Computed values

formula  case  theory  remark  result
amorphous In-Ga-Zn oxide (In:Ga:Zn = 1:4:1)  O atom (neighbours Ga at 1.88 Å (which has 3 O), Zn at 1.92 Å (4 O), In at 2.09 Å (5 O); 2.92 Å from the defect) at an O vacancy (charge 0; the missing O was bonded to 3 Ga and 1 Zn; nearest metals Ga at 1.4 Å, Ga at 1.8 Å, Ga at 2.4 Å, Zn at 2.5 Å and Ga at 3.7 Å)  LAK with a full core hole on r2SCAN geometries  such values missed their lab check; a learned potential made the glass  O K-edge onset energy relative to that of the same atom in the defect-free cell -0.34 eV; shift of the intensity-weighted mean energy of the O K-edge absorption vs. the same atom with the defect absent 0.13 eV
amorphous oxide of Ga and Zn in the atomic ratio 1:1  O atom (neighbours Ga at 1.87 Å (which has 4 O), Zn at 1.90 Å (3 O), Zn at 1.97 Å (4 O), Zn at 2.15 Å (4 O); 2.75 Å from the defect) at an O vacancy (charge +2; the missing O was bonded to 4 Zn; nearest metals Zn at 2.3 Å, Zn at 2.5 Å, Zn at 2.7 Å, Zn at 2.7 Å and Ga at 3.3 Å)  r2SCAN with half a core hole  such values missed their lab check; a learned potential made the glass  O K-edge onset energy relative to that of the same atom in the defect-free cell -0.11 eV; shift of the intensity-weighted mean energy of the O K-edge absorption vs. the same atom with the defect absent 0.05 eV
amorphous InGaZnO4 (cooled at 270 K/ps)  O atom (neighbours Zn at 1.94 Å (which has 4 O), Zn at 2.05 Å (4 O), In at 2.07 Å (5 O), Zn at 2.13 Å (4 O); 1.94 Å from the defect) at an O vacancy (charge +2; the missing O was bonded to 1 In, 1 Ga and 1 Zn; nearest metals Zn at 1.9 Å, In at 2.2 Å, Zn at 2.5 Å, Ga at 3.1 Å and Zn at 3.4 Å)  r2SCAN with a full core hole  such values missed their lab check; a learned potential made the glass; includes a lasting rearrangement of the glass  O K-edge onset energy relative to that of the same atom in the defect-free cell 0.33 eV; shift of the intensity-weighted mean energy of the O K-edge absorption vs. the same atom with the defect absent 0.60 eV
amorphous indium gallium zinc oxide with an atomic ratio of In:Ga:Zn = 10:1:1  O atom (neighbours Ga at 1.84 Å (which has 4 O), In at 2.02 Å (6 O), In at 2.10 Å (6 O); 2.98 Å from the defect) at an O vacancy (charge 0; the missing O was bonded to 2 Ga and 1 Zn; nearest metals Ga at 1.5 Å, Ga at 1.7 Å, Zn at 2.1 Å, Ga at 3.2 Å and In at 3.5 Å)  LAK with a full core hole on r2SCAN geometries  such values missed their lab check; a learned potential made the glass; it may ionize in a larger cell  O K-edge onset energy relative to that of the same atom in the defect-free cell -0.39 eV; shift of the intensity-weighted mean energy of the O K-edge absorption vs. the same atom with the defect absent 0.42 eV
amorphous oxide of Ga and Zn in the atomic ratio 1:2  O atom (of a hydroxyl; neighbours Ga at 1.88 Å (which has 4 O), Zn at 1.98 Å (4 O), Zn at 2.24 Å (5 O); H at 1.003 Å; 1.0 Å from the defect) at interstitial H (charge +1; as a hydroxyl; nearest metals Ga at 2.4 Å, Zn at 2.5 Å, Zn at 2.5 Å, Zn at 2.6 Å and Zn at 2.8 Å)  r2SCAN with half a core hole  such values missed their lab check; a learned potential made the glass; includes a lasting rearrangement of the glass  O K-edge onset energy relative to that of the same atom in the defect-free cell 2.01 eV; shift of the intensity-weighted mean energy of the O K-edge absorption vs. the same atom with the defect absent 1.35 eV
amorphous oxide of Ga and Zn in the atomic ratio 2:1  O atom (neighbours Ga at 1.81 Å (which has 4 O), Zn at 1.93 Å (4 O), Ga at 1.93 Å (5 O); 3.43 Å from the defect) at an O vacancy (charge +2; the missing O was bonded to 2 Ga and 1 Zn; nearest metals Ga at 1.9 Å, Ga at 2.0 Å, Zn at 2.0 Å, Zn at 3.2 Å and Ga at 3.3 Å)  r2SCAN with half a core hole  such values missed their lab check; a learned potential made the glass; includes a lasting rearrangement of the glass  O K-edge onset energy relative to that of the same atom in the defect-free cell -0.20 eV; shift of the intensity-weighted mean energy of the O K-edge absorption vs. the same atom with the defect absent 0.14 eV
amorphous indium gallium zinc oxide with an atomic ratio of In:Ga:Zn = 5:1:6  O atom (neighbours Zn at 2.01 Å (which has 4 O), In at 2.09 Å (4 O), In at 2.24 Å (5 O), In at 2.28 Å (6 O); 2.61 Å from the defect) at an O vacancy (charge 0; the missing O was bonded to 3 In and 1 Zn; nearest metals Zn at 1.6 Å, In at 2.1 Å, In at 2.3 Å, In at 2.8 Å and In at 2.9 Å)  r2SCAN with half a core hole  such values missed their lab check; a learned potential made the glass  O K-edge onset energy relative to that of the same atom in the defect-free cell -0.48 eV; shift of the intensity-weighted mean energy of the O K-edge absorption vs. the same atom with the defect absent -0.33 eV
amorphous indium gallium zinc oxide with an atomic ratio of In:Ga:Zn = 1:1:2  O atom (of a hydroxyl; neighbours Ga at 1.85 Å (which has 4 O), Zn at 2.20 Å (4 O), In at 2.22 Å (5 O); H at 1.015 Å; 1.01 Å from the defect) at interstitial H (charge +1; as a hydroxyl; nearest metals Ga at 2.5 Å, In at 2.7 Å, Zn at 2.7 Å, Zn at 2.7 Å and Zn at 2.9 Å)  LAK with a full core hole on r2SCAN geometries  such values missed their lab check; a learned potential made the glass  O K-edge onset energy relative to that of the same atom in the defect-free cell 2.01 eV; shift of the intensity-weighted mean energy of the O K-edge absorption vs. the same atom with the defect absent 1.35 eV
amorphous indium gallium zinc oxide with an atomic ratio of In:Ga:Zn = 3:1:2  O atom (neighbours Zn at 1.95 Å (which has 4 O), Zn at 2.14 Å (4 O), In at 2.16 Å (5 O), In at 2.25 Å (5 O); 2.63 Å from the defect) at an O vacancy (charge 0; the missing O was bonded to 1 In and 3 Zn; nearest metals In at 1.7 Å, Zn at 2.0 Å, Zn at 2.3 Å, Zn at 2.5 Å and Zn at 3.4 Å)  r2SCAN with half a core hole  such values missed their lab check; a learned potential made the glass; it may ionize in a larger cell  O K-edge onset energy relative to that of the same atom in the defect-free cell -0.01 eV; shift of the intensity-weighted mean energy of the O K-edge absorption vs. the same atom with the defect absent 0.02 eV
amorphous In-Ga oxide (In:Ga = 2:1)  O atom (of those within 4 Å) whose 1s level changes most at an O vacancy (charge +2)  r2SCAN with a full core hole  such values missed their lab check; a learned potential made the glass; some sites aren't minima in HSE06; some sites include a lasting rearrangement of the glass  shift in the O K-edge absorption threshold from that of the same atom with no defect, average of 35 sites -0.10 eV; displacement of the oxygen K-edge absorption threshold energy from the same atom's defect-free value, minimum over 35 sites -1.03 eV; shift in the O K-edge onset energy relative to the same atom in the defect-free structure, highest value among 35 sites 0.80 eV; 1σ spread in the O K-edge onset shift across 35 sites 0.44 eV; mean shift of the O K-edge absorption onset for the 11 sites coordinated by 2 In and 1 Ga, relative to the same atom in the defect-free structure -0.25 eV; mean shift of the O K-edge absorption onset for the 7 sites coordinated by 2 In and 2 Ga, relative to the same atom in the defect-free structure -0.03 eV
amorphous indium gallium zinc oxide with an atomic ratio of In:Ga:Zn = 4:2:3  O atom (neighbours Ga at 1.91 Å (which has 4 O), Zn at 2.03 Å (4 O), In at 2.11 Å (4 O), In at 2.22 Å (5 O); 2.43 Å from the defect) at an O vacancy (charge +2; the missing O was bonded to 2 In, 1 Ga and 1 Zn; nearest metals In at 2.0 Å, Zn at 2.3 Å, Ga at 2.3 Å, In at 2.7 Å and In at 3.4 Å)  r2SCAN with a full core hole  such values missed their lab check; a learned potential made the glass; the structure isn't a minimum in HSE06  O K-edge onset energy relative to that of the same atom in the defect-free cell 0.41 eV; shift of the intensity-weighted mean energy of the O K-edge absorption vs. the same atom with the defect absent 0.12 eV
amorphous indium gallium zinc oxide with an atomic ratio of In:Ga:Zn = 3:1:1  O atom (neighbours Ga at 1.98 Å (which has 4 O), In at 2.05 Å (4 O), In at 2.06 Å (5 O), Zn at 2.11 Å (4 O); 1.87 Å from the defect) at an O vacancy (charge +2; the missing O was bonded to 3 In and 1 Zn; nearest metals Zn at 2.1 Å, In at 2.3 Å, In at 2.4 Å, In at 2.6 Å and Ga at 3.8 Å)  LAK with a full core hole on r2SCAN geometries  such values missed their lab check; a learned potential made the glass  O K-edge onset energy relative to that of the same atom in the defect-free cell 0.37 eV; shift of the intensity-weighted mean energy of the O K-edge absorption vs. the same atom with the defect absent -0.16 eV
amorphous In-Ga-Zn oxide (In:Ga:Zn = 1:3:6)  O atom (of those within 4 Å) whose 1s level changes most at an O vacancy (charge 0)  r2SCAN with a full core hole  such values missed their lab check; a learned potential made the glass; some sites may ionize in a larger cell; some sites include a lasting rearrangement of the glass  shift in the O K-edge absorption threshold from that of the same atom with no defect, average of 33 sites -0.29 eV; displacement of the oxygen K-edge absorption threshold energy from the same atom's defect-free value, minimum over 33 sites -0.85 eV; shift in the O K-edge onset energy relative to the same atom in the defect-free structure, highest value among 33 sites 0.29 eV; 1σ spread in the O K-edge onset shift across 33 sites 0.27 eV; mean shift of the O K-edge absorption onset for the 3 sites coordinated by 1 Ga and 2 Zn, relative to the same atom in the defect-free structure -0.27 eV
In2O3 (amorphous)  O atom (neighbours In at 2.10 Å (which has 4 O), In at 2.17 Å (5 O), In at 2.24 Å (6 O), In at 2.41 Å (5 O); 2.57 Å from the defect) at an O vacancy (charge +2; the missing O was bonded to 3 In; nearest metals In at 2.2 Å, In at 2.4 Å, In at 2.6 Å, In at 3.0 Å and In at 3.4 Å)  LAK with a full core hole on r2SCAN geometries  such values missed their lab check; a learned potential made the glass  O K-edge onset energy relative to that of the same atom in the defect-free cell -0.07 eV; shift of the intensity-weighted mean energy of the O K-edge absorption vs. the same atom with the defect absent 0.00 eV
amorphous oxide of Ga and Zn in the atomic ratio 1:5  O atom (neighbours Ga at 1.84 Å (which has 3 O), Zn at 1.98 Å (4 O), Zn at 2.01 Å (4 O), Zn at 2.26 Å (5 O); 2.86 Å from the defect) at an O vacancy (charge 0; the missing O was bonded to 2 Ga and 1 Zn; nearest metals Ga at 1.4 Å, Ga at 1.6 Å, Zn at 1.7 Å, Zn at 3.3 Å and Zn at 3.4 Å)  LAK with a full core hole on r2SCAN geometries  such values missed their lab check; a learned potential made the glass  O K-edge onset energy relative to that of the same atom in the defect-free cell -0.50 eV; shift of the intensity-weighted mean energy of the O K-edge absorption vs. the same atom with the defect absent -0.03 eV
amorphous oxide of In and Ga in the atomic ratio 1:2  O atom (neighbours Ga at 1.83 Å (which has 4 O), Ga at 1.86 Å (4 O), In at 2.17 Å (5 O); 2.64 Å from the defect) at an O vacancy (charge 0; the missing O was bonded to 2 In and 2 Ga; nearest metals Ga at 1.5 Å, In at 1.8 Å, In at 2.2 Å, Ga at 2.5 Å and Ga at 3.7 Å)  r2SCAN with half a core hole  such values missed their lab check; a learned potential made the glass  O K-edge onset energy relative to that of the same atom in the defect-free cell -0.36 eV; shift of the intensity-weighted mean energy of the O K-edge absorption vs. the same atom with the defect absent -0.29 eV
amorphous indium gallium zinc oxide with an atomic ratio of In:Ga:Zn = 1:3:2  O atom (neighbours Zn at 1.93 Å (which has 5 O), Ga at 1.94 Å (3 O), Zn at 2.10 Å (4 O), Zn at 2.10 Å (4 O); 3.27 Å from the defect) at an O vacancy (charge 0; the missing O was bonded to 2 Ga and 2 Zn; nearest metals Zn at 1.5 Å, Ga at 1.5 Å, Zn at 2.3 Å, Ga at 2.3 Å and Ga at 3.5 Å)  r2SCAN with a full core hole  such values missed their lab check; a learned potential made the glass  O K-edge onset energy relative to that of the same atom in the defect-free cell -0.35 eV; shift of the intensity-weighted mean energy of the O K-edge absorption vs. the same atom with the defect absent 0.10 eV
amorphous oxide of Ga and Zn in the atomic ratio 5:1  O atom (neighbours Ga at 1.85 Å (which has 4 O), Ga at 1.96 Å (4 O), Zn at 2.01 Å (4 O), Ga at 2.25 Å (5 O); 3.12 Å from the defect) at an O vacancy (charge +2; the missing O was bonded to 1 Ga and 2 Zn; nearest metals Ga at 2.3 Å, Zn at 2.9 Å, Ga at 2.9 Å, Zn at 2.9 Å and Ga at 3.3 Å)  LAK with a full core hole on r2SCAN geometries  such values missed their lab check; a learned potential made the glass  O K-edge onset energy relative to that of the same atom in the defect-free cell -0.11 eV; shift of the intensity-weighted mean energy of the O K-edge absorption vs. the same atom with the defect absent 0.17 eV
amorphous In-Zn oxide (In:Zn = 1:2)  O atom (neighbours Zn at 1.95 Å (which has 4 O), In at 2.02 Å (5 O), In at 2.04 Å (4 O); 2.39 Å from the defect) at an O vacancy (charge +2; the missing O was bonded to 3 In and 1 Zn; nearest metals In at 2.3 Å, Zn at 2.5 Å, In at 2.7 Å, In at 3.2 Å and In at 3.3 Å)  LAK with a full core hole on r2SCAN geometries  such values missed their lab check; a learned potential made the glass  O K-edge onset energy relative to that of the same atom in the defect-free cell -0.05 eV; shift of the intensity-weighted mean energy of the O K-edge absorption vs. the same atom with the defect absent -0.17 eV
amorphous In-Zn oxide (In:Zn = 1:5)  O atom (neighbours Zn at 1.89 Å (which has 3 O), Zn at 1.94 Å (3 O), Zn at 1.99 Å (4 O), In at 2.23 Å (6 O); 3.45 Å from the defect) at an O vacancy (charge +2; the missing O was bonded to 4 Zn; nearest metals Zn at 2.1 Å, Zn at 2.5 Å, Zn at 2.6 Å, Zn at 2.7 Å and Zn at 3.7 Å)  r2SCAN with a full core hole  such values missed their lab check; a learned potential made the glass; includes a lasting rearrangement of the glass  O K-edge onset energy relative to that of the same atom in the defect-free cell -0.08 eV; shift of the intensity-weighted mean energy of the O K-edge absorption vs. the same atom with the defect absent 0.16 eV
amorphous oxide of In and Zn in the atomic ratio 5:1  O atom (neighbours Zn at 2.00 Å (which has 5 O), In at 2.09 Å (6 O), In at 2.12 Å (6 O); 2.66 Å from the defect) at an O vacancy (charge +2; the missing O was bonded to 4 In; nearest metals In at 2.0 Å, In at 2.5 Å, In at 2.9 Å, In at 3.0 Å and Zn at 3.2 Å)  r2SCAN with a full core hole  such values missed their lab check; a learned potential made the glass; includes a lasting rearrangement of the glass  O K-edge onset energy relative to that of the same atom in the defect-free cell -0.38 eV; shift of the intensity-weighted mean energy of the O K-edge absorption vs. the same atom with the defect absent -0.07 eV
amorphous In-Ga-Zn oxide (In:Ga:Zn = 4:1:1)  O atom (neighbours In at 2.02 Å (which has 5 O), In at 2.03 Å (6 O), Zn at 2.09 Å (5 O); 3.99 Å from the defect) at an O vacancy (charge +2; the missing O was bonded to 4 In; nearest metals In at 2.0 Å, In at 2.6 Å, In at 2.6 Å, In at 2.7 Å and In at 3.6 Å)  LAK with a full core hole on r2SCAN geometries  such values missed their lab check; a learned potential made the glass; includes a lasting rearrangement of the glass  O K-edge onset energy relative to that of the same atom in the defect-free cell -0.20 eV; shift of the intensity-weighted mean energy of the O K-edge absorption vs. the same atom with the defect absent -0.19 eV
amorphous indium gallium zinc oxide with an atomic ratio of In:Ga:Zn = 3:2:1  O atom (of a hydroxyl; neighbours Zn at 2.01 Å (which has 4 O), Ga at 2.03 Å (5 O), Zn at 2.12 Å (4 O); H at 0.992 Å; 0.99 Å from the defect) at interstitial H (charge +1; as a hydroxyl; nearest metals Ga at 2.4 Å, Zn at 2.4 Å, Zn at 2.6 Å, In at 2.6 Å and In at 2.7 Å)  r2SCAN with half a core hole  such values missed their lab check; a learned potential made the glass  O K-edge onset energy relative to that of the same atom in the defect-free cell 2.03 eV; shift of the intensity-weighted mean energy of the O K-edge absorption vs. the same atom with the defect absent 1.67 eV
amorphous oxide of In and Ga in the atomic ratio 1:5  O atom (of a hydroxyl; neighbours Ga at 1.84 Å (which has 4 O), In at 2.15 Å (6 O); H at 0.987 Å; 0.99 Å from the defect) at interstitial H (charge +1; as a hydroxyl; nearest metals Ga at 2.2 Å, Ga at 2.5 Å, In at 2.6 Å, Ga at 2.8 Å and Ga at 3.0 Å)  r2SCAN with a full core hole  such values missed their lab check; a learned potential made the glass  O K-edge onset energy relative to that of the same atom in the defect-free cell 1.70 eV; shift of the intensity-weighted mean energy of the O K-edge absorption vs. the same atom with the defect absent 0.86 eV
amorphous indium gallium zinc oxide with an atomic ratio of In:Ga:Zn = 2:1:3  O atom (neighbours In at 2.13 Å (which has 5 O), In at 2.16 Å (5 O), In at 2.23 Å (6 O), In at 2.27 Å (6 O); 2.84 Å from the defect) at an O vacancy (charge 0; the missing O was bonded to 1 In, 1 Ga and 1 Zn; nearest metals Ga at 1.7 Å, Zn at 1.7 Å, In at 2.2 Å, In at 3.0 Å and Zn at 3.3 Å)  r2SCAN with a full core hole  such values missed their lab check; a learned potential made the glass  O K-edge onset energy relative to that of the same atom in the defect-free cell -0.31 eV; shift of the intensity-weighted mean energy of the O K-edge absorption vs. the same atom with the defect absent -0.20 eV
amorphous indium gallium zinc oxide with an atomic ratio of In:Ga:Zn = 5:1:3  O atom (of a hydroxyl; neighbours Zn at 2.02 Å (which has 4 O), Zn at 2.03 Å (4 O), Zn at 2.08 Å (4 O); H at 0.997 Å; 1.0 Å from the defect) at interstitial H (charge +1; as a hydroxyl; nearest metals Zn at 2.3 Å, Zn at 2.4 Å, Zn at 2.6 Å, In at 2.8 Å and Zn at 3.0 Å)  r2SCAN with a full core hole  such values missed their lab check; a learned potential made the glass  O K-edge onset energy relative to that of the same atom in the defect-free cell 2.15 eV; shift of the intensity-weighted mean energy of the O K-edge absorption vs. the same atom with the defect absent 0.97 eV
amorphous oxide of In and Ga in the atomic ratio 3:1  O atom (of those within 4 Å) whose 1s level changes most at an O vacancy (charge +2)  r2SCAN with a full core hole  such values missed their lab check; a learned potential made the glass; some sites aren't minima in HSE06; some sites include a lasting rearrangement of the glass  shift in the O K-edge absorption threshold from that of the same atom with no defect, average of 35 sites -0.14 eV; displacement of the oxygen K-edge absorption threshold energy from the same atom's defect-free value, minimum over 35 sites -0.77 eV; shift in the O K-edge onset energy relative to the same atom in the defect-free structure, highest value among 35 sites 0.62 eV; 1σ spread in the O K-edge onset shift across 35 sites 0.32 eV; mean shift of the O K-edge absorption onset for the 7 sites coordinated by 2 In and 1 Ga, relative to the same atom in the defect-free structure -0.25 eV; mean shift of the O K-edge absorption onset for the 6 sites coordinated by 2 In and 2 Ga, relative to the same atom in the defect-free structure 0.00 eV
amorphous indium gallium zinc oxide with an atomic ratio of In:Ga:Zn = 2:3:1  O atom (neighbours Ga at 1.81 Å (which has 4 O), In at 2.14 Å (5 O), In at 2.17 Å (4 O); 3.38 Å from the defect) at an O vacancy (charge 0; the missing O was bonded to 3 In; nearest metals In at 1.8 Å, In at 2.0 Å, In at 2.5 Å, Zn at 3.4 Å and Ga at 3.5 Å)  LAK with a full core hole on r2SCAN geometries  such values missed their lab check; a learned potential made the glass  O K-edge onset energy relative to that of the same atom in the defect-free cell -0.32 eV; shift of the intensity-weighted mean energy of the O K-edge absorption vs. the same atom with the defect absent 0.52 eV